First-principles data

At the harmonic transition-state theory on RPBE//rev-vdW-DF2 level, the N2H4* → 2 NH2* step on Mo(321) bearing an adlayer of 9.0 CO/nm² (periodic surface cell of 1.11 square nanometres) (remark: the layer has a lower arrangement that the search missed; counts from the reactant's rearranged layer; the search may have missed a lower arrangement of the layer; any barrier to entering the layer is left out) shows a log10 of the reactive sticking coefficient at 300 °C, neglecting site blocking by the layer of 0.0.
At the ωB97X-D3(BJ) level, the gas-phase protolysis NiCp2 + HBr → NiCpBr + CpH shows a distance between the Ni and C atoms of the reacting bond in the first reactant of 2.19 angstrom, a Ni-C Mayer BO (reacting bond, reactant 1) of 1.87, a first reactant's Hirshfeld charge on nickel of 0.23 e, a H–Br bond length (reacting bond, second reactant) of 1.42 angstrom and a H–Br Mayer bond order in the second reactant (reacting bond) of 0.99.
At the RPBE//rev-vdW-DF2 level, cyclo[CH(O)CHCHCHCHCH]* → cyclo[CCHCHCH(O)CHCH]* + H* on Ir(100) shows an activation energy from the adsorbed reactant of 0.64 eV.
According to r2SCAN, a 2D SiGeSeTe sheet with the SnS prototype structure, Si and Te on the upper face and Ge and Se on the lower face (initialized with a polar distortion and relaxed) (remark: not checked against measurements; the polarization's branch is taken from another method; another form is lower than the polar one) has an in-plane 2D polarization of 479 pC/m and a Z_eff per metal atom over its polar displacement of 5.5 e.
According to RPBE, ruthenium monosilicide (space group Pm-3m) (stretched along [111] with all other stress components relaxed to a constant 2 GPa hydrostatic tension, stress and strain in excess of their hydrostatic values) (remark: past the first instability in r2SCAN) has a tensile Cauchy stress σ at a strain of 22.5% of 17.2 GPa, a tensile Cauchy stress σ at a strain of 25% of 17.4 GPa, a tensile Cauchy stress σ at a strain of 27.5% of 17.5 GPa, a tensile Cauchy stress σ at a strain of 30% of 17.5 GPa, a tensile Cauchy stress σ at a strain of 32.5% of 17.5 GPa and a tensile Cauchy stress σ at a strain of 35% of 17.5 GPa.
According to r²SCAN with HSE06 band edges, Nb on Be's site in wurtzite BeO (space group P63mc) (in the growth that favours it most, with chemical potentials relative to the elements of 0 eV for Nb and -1.51 eV for Be) (remark: not converged with the cell's size; an unsure finite-size correction; not checked against measurements) has a charge-state +3 formation energy (EF at the VB maximum) of -5.73 eV, a charge-state +2 formation energy (EF at the VB maximum) of -3.05 eV, a charge-state -3 formation energy (EF at the VB maximum) of 31.96 eV, a charge-state -4 formation energy (EF at the VB maximum) of 41.15 eV and a charge-state -5 formation energy (EF at the VB maximum) of 51.22 eV.
According to rev-vdW-DF2 on r²SCAN+rVV10 geometries, the reaction As-Se + NH3 → As-NH2 + H-Se of one molecule with one As-Se bond in As2Se3 (amorphous) (for one representative 2.5 Å As–Se bond, attacked As coordinated by 3 Se, leaving Se by 2 As, As–Se–As angle 88°) (remark: the same calculation in r2SCAN+rVV10 missed its lab check on reaction energies; a learned potential made the glass; the attacked bond doesn't fully break) has a reaction energy relative to the gas-phase molecule and the pristine glass (negative = exothermic) of 0.99 eV.
At the PBEsol ΔSCF on r²SCAN+rVV10 geometries level, an O atom (bonded to C) of intact adsorbed CO on clean Ge(100)-p(2×2) with buckled dimers (coverage 0.78 × 10¹⁴ cm⁻²) (remark: not checked against measurements; less sure, as electrons probably drifted into a level that the hole pulls down) shows an O 1s binding energy minus that of O bonded to C in gaseous CO of -4.60 eV.
According to r2SCAN, an O atom (bonded to 2 In and 2 Zn; 3.63 Å from the defect) at an O vacancy (charge +2; the missing O was bonded to 4 Zn; nearest metals Zn at 2.0 Å, Zn at 2.4 Å, Zn at 2.8 Å, Zn at 2.8 Å and Zn at 3.1 Å) in amorphous indium-zinc oxide (1:2 In:Zn) (remark: such values missed their lab check; a learned potential made the glass; includes a lasting rearrangement of the glass) has a C_Q (e²qQ/h) of ¹⁷O of 1.25 MHz and an electric field gradient asymmetry parameter of 0.44.
According to HSE06 on r²SCAN geometries, an O atom (bonded to 4 In; 3.26 Å from the defect) at interstitial H (charge -1; as a hydroxyl; nearest metals In at 2.7 Å, In at 2.8 Å, In at 2.9 Å, In at 3.2 Å and In at 3.7 Å) in a-In2O3 (remark: such values missed their lab check; a learned potential made the glass; metals trap two of the electrons, and in HSE06 such forms are almost never as stable as charge +1) has a C_Q (e²qQ/h) of ¹⁷O of -4.08 MHz.
According to HSE06, an Au atom occupying a Ga lattice site (Au(Ga)) in ordered Ga0.125Al0.875N (space group Cm) (alloy with an ordered atomic arrangement) has a minimum Au–N interatomic distance in charge state +1 of 2.10 angstrom, a Δr(Au) from the lattice site, q = +1 of 0.01 angstrom, a minimum Au–N interatomic distance in charge state 0 of 2.11 angstrom, a Δr(Au) from the lattice site, q = 0 of 0.12 angstrom, a minimum Au–N interatomic distance in charge state -1 of 2.16 angstrom and a Δr(Au) from the lattice site, q = -1 of 0.14 angstrom.
At the HSE06 (relaxed in HSE06) + transition-state theory with r²SCAN prefactors level, O-vacancy defect in a-In-Ga-Zn-O of metal composition In:Ga:Zn = 2:1:1 (atomic) (171-atom supercell, sample 7) (remark: a learned potential made the glass; not checked against measurements; corrected for the glass's own relaxation) shows a log10 defect diffusivity (cm²/s), 400 °C, EF at conduction band minimum, trapping at q = 0 of -10.5.
According to r²SCAN-D4/SMD//B3LYP-D4 with 12 explicit outer waters, the solution-phase equilibrium [TeO(C6H4O2)(OH)3]⁻ ⇄ [TeO2(C6H4O2)(OH)2]²⁻ + H⁺ (solvent: water) (ligand, in any protonation state: catecholate) (remark: the same calculation in ωB97M-V/SMD missed its lab check; the method's mean absolute error on like measurements is 2.6 log units) has an acidity constant pK_a at 25 °C of 7.4.
At the ωB97X-D3(BJ) level, the gas-phase protolysis MoCl3F2 + HF → MoCl2F3 + HCl shows a ΔSr(T = 298 K, P = 1 bar) of 9.4 J/(mol K) and a zero-point vibrational energy contribution to the heat of reaction of -4.2 kJ/mol.
At the RPBE ΔSCF on r²SCAN+rVV10 geometries level, a Cl atom (bonded to Si and Ni of the surface) of reacted NbCl5 (split into Cl3Nb (on Ni and Si), Cl (on Si) and Cl (on Ni and Si)) on bare (010) surface of NiSi (space group Pnma, b < a and b < c) (coverage 0.89 × 10¹⁴ cm⁻²) (remark: its lab check passed, but had no case like this; the thin slab distorts; the surface is metastable, as it has a lower form; other products may be lower) shows a Cl 2p3/2 core-level binding energy (CLBE, Fermi-level reference, aligned to one measured peak) of 198.28 eV.
At the RPBE on r²SCAN geometries level, vacancy-mediated Ta diffusion in hafnium (space group P63/mmc) (substituting for Hf, as a complex with a vacant Hf site) (remark: not checked against measurements) shows a migration energy in the (001) plane of 1.01 eV, an upper limit on the migration energy for diffusion in all three dimensions of 1.11 eV, an energy of the highest solute–vacancy exchange transition state above the lowest-energy solute–vacancy pair of 1.01 eV and a solute–vacancy binding energy (positive = attractive) of 0.07 eV.
According to BEEF-vdW + harmonic transition-state theory on rescaled rev-vdW-DF2 geometries and vibrations, outward diffusion of S at the Pd(111) surface (1.7 S atoms/nm², from its most stable site up to 2.15 Å deep to that on the surface) (remark: not checked against measurements; a host atom moved far off its site) has a decimal logarithm of the rate constant k in reciprocal seconds at 200 °C of 8.7, a decimal logarithm of the rate constant k in reciprocal seconds at 300 °C of 9.4 and a decimal logarithm of the rate constant k in reciprocal seconds at 400 °C of 10.0.
At the PBEsol ΔSCF on r²SCAN+rVV10 geometries level, a C atom (bonded to 3 H and Al; C-Al 1.93 Å) of intact adsorbed AlMe2Cl on amorphous HfO2 bearing 6.7 fluorine atoms per square nanometer (coverage 0.84 × 10¹⁴ cm⁻²) (remark: not checked against measurements; one small patch, and a learned potential made the glass; the surface is metastable, as it has a lower form) shows a ΔEB(C 1s) relative to gaseous Me2AlCl (reference C bound to 3 H and Al) of -1.65 eV.
At the optB88-vdW//rev-vdW-DF2 level, HCl* → Cl* + H* bond scission on Al-terminated RuAl (100) pre-covered with 5.6 Cl nm⁻² (periodic surface cell of 1.07 square nanometres) (remark: not checked against measurements; an adsorbed state may be short-lived; the search may have missed a lower arrangement of the layer) shows a ΔEr (each adsorbed species calculated separately) of -1.04 eV.
At the PBEsol on r²SCAN geometries level, substitutional P on the Zr site in amorphous Cu50Zr50 (mean value over the sites sampled) (remark: not checked against measurements; a learned potential made the glass; only 1 site gave a value) shows a substitutional defect formation energy (bulk P and bulk Zr reservoirs) of -0.69 eV.
According to ωB97M-V//ωB97X-D3(BJ), the gas-phase protolysis TaH3Cp2 + HCl → TaH2Cp2Cl + H2 (remark: this method missed its lab check on transition metals' reaction enthalpies) has an enthalpy of reaction at 298 K of -72.8 kJ/mol, a ΔG of reaction at 100 °C and 1 bar of -65.2 kJ/mol, a ΔG of reaction at 200 °C and 1 bar of -63.3 kJ/mol, a ΔG of reaction at 300 °C and 1 bar of -61.6 kJ/mol and a ΔG of reaction at 400 °C and 1 bar of -60.0 kJ/mol.
According to LAK on r²SCAN geometries, an In atom (neighbours O at 2.10, 2.13, 2.16, 2.17 and 2.47 Å; nearest metal Ga at 2.96 Å; 2.15 Å from the defect) with the most spin in its sphere at an O vacancy with one H 2.9 Å away (charge 0; as H on metal; the missing O was bonded to 3 In and 1 Ga; the metals nearest to the vacant site are In at 1.8 Å, In at 2.2 Å, Ga at 2.2 Å, In at 3.4 Å and In at 3.6 Å) in a-InGaZnO4 (remark: not checked against measurements; a learned potential made the glass; it may ionize in a larger cell; the isotropic part lacks core polarization; this form is never the stable one in HSE06) has an isotropic part of the ¹¹⁵In hyperfine tensor of 1823 MHz, a principal value of A(¹¹⁵In) with the smallest magnitude of 1764 MHz, an intermediate-magnitude principal value of the ¹¹⁵In hyperfine tensor of 1770 MHz and a principal ¹¹⁵In hyperfine coupling constant of greatest magnitude of 1934 MHz.
According to r²SCAN+rVV10, a gain peak (mostly the C-H stretch of CH3 bonded to N; the 3rd highest in wavenumber of 3 such) in the infrared difference spectrum (after less before, reacting groups only, field normal to the surface, 20 cm-1 line width) of the step SiMe3(NMe2) → SiMe3* + NMe2* on bare MgO(100) surface with no adsorbates (slab model with a cell area of 1.4 nm²) (remark: such values missed their lab check in r2SCAN+rVV10; the product may have lower forms) has a harmonic normal-mode frequency of 2692 cm^-1.
According to r2SCAN, an O atom (bonded to 3 In and 1 Zn; 3.05 Å from the defect) at an O vacancy (charge +2; the missing O was bonded to 2 In and 1 Ga; nearest metals Ga at 2.2 Å, In at 2.3 Å, In at 2.4 Å, Zn at 3.0 Å and In at 3.0 Å) in a-InGaZnO (In:Ga:Zn = 4:1:1) (remark: such values missed their lab check; a learned potential made the glass; includes a lasting rearrangement of the glass) has a C_Q (e²qQ/h) of ¹⁷O of 4.44 MHz and an electric field gradient asymmetry parameter of 0.77.